{"formula": "beta-Ga2O3", "case": "Ce(Ga) defect, octahedral Ga site, charge +1, no free-carrier scattering, 1e20 defects/cm³, averaged over directions", "xc": "r2SCAN + T-matrix and Boltzmann transport", "remark": "this method missed its lab check on dopants that give free carriers; the defect's scattering is probably a little low; probably a little high, from the phonon mesh", "drop in κ_lat at T = 300 K [%]": 30, "1/κ_defective − 1/κ_pristine at 300 K [m K/kW]": 23}
{"formula": "wurtzite ZnO", "sg": "P63mc, hexagonal", "case": "Mn(Zn) defect, neutral, 5 unpaired electrons, 1e20 defects/cm³, averaged over directions", "xc": "r2SCAN + T-matrix and Boltzmann transport", "remark": "this method missed its lab check; leaves out scattering by the defect's spin or reorientation", "drop in κ_lat at T = 300 K [%]": 4.9, "1/κ_defective − 1/κ_pristine at 300 K [m K/kW]": 1.1}